Computed values

Mg$_{2}$In$_{2}$S$_{5}$ in P$\bar{3}$m1, No. 164 / DD-RSH-CAM with spin-orbit coupling / computed E$_{g}$^dir − E$_{g}$ (DD-RSH-CAM) 0.00 eV
chalcopyrite BeGeAs$_{2}$ / DD-RSH-CAM with spin-orbit coupling / computed E$_{g}$^dir − E$_{g}$ (DD-RSH-CAM) 0.38 eV
AgC$_{2}$O$_{2}$ in P2$_{1}$/c, No. 14 / DD-RSH-CAM with spin-orbit coupling / computed E$_{g}$^dir − E$_{g}$ (DD-RSH-CAM) 0.05 eV
RbAlSiO4 in Pna21 / DD-RSH-CAM with spin-orbit coupling / computed E$_{g}$^dir − E$_{g}$ (DD-RSH-CAM) 0.00 eV
InSeS in P21/c / DD-RSH-CAM with spin-orbit coupling / computed E$_{g}$^dir − E$_{g}$ (DD-RSH-CAM) 0.22 eV
magnesium orthotellurate (Mg$_{3}$TeO$_{6}$) in R3, No. 146 / DD-RSH-CAM with spin-orbit coupling / computed E$_{g}$^dir − E$_{g}$ (DD-RSH-CAM) 0.11 eV
Sr$_{2}$Bi$_{2}$O$_{2}$S$_{3}$ in C2/m, No. 12 / DD-RSH-CAM with spin-orbit coupling / computed E$_{g}$^dir − E$_{g}$ (DD-RSH-CAM) 0.10 eV
Ba3ZnNb2O9 in P-3m1 / DD-RSH-CAM with spin-orbit coupling / computed E$_{g}$^dir − E$_{g}$ (DD-RSH-CAM) 0.22 eV
AgMg$_{2}$AlS$_{4}$ in Pmn2$_{1}$, No. 31 / DD-RSH-CAM with spin-orbit coupling / computed E$_{g}$^dir − E$_{g}$ (DD-RSH-CAM) 0.05 eV
ordered Mg$_{0.5}$Zn$_{0.5}$S in P$\bar{4}$m2, No. 115 / DD-RSH-CAM with spin-orbit coupling / computed E$_{g}$^dir − E$_{g}$ (DD-RSH-CAM) 0.00 eV
chalcopyrite cadmium tin phosphide in I$\bar{4}$2d, No. 122 / DD-RSH-CAM with spin-orbit coupling / computed E$_{g}$^dir − E$_{g}$ (DD-RSH-CAM) 0.00 eV
ilmenite-type ZnSnO3 in R-3 / DD-RSH-CAM with spin-orbit coupling / computed E$_{g}$^dir − E$_{g}$ (DD-RSH-CAM) 0.08 eV